SevenNet-l3i5+D3(BJ) (machine-learned potential) predicts that Ag2N2C2SO [Pm] (remark: doubtful: the cell and its end members may not have kept one structure) has a mixing energy relative to AgNCO and AgNCS in the P21/m structure of 27.02 meV atom⁻¹.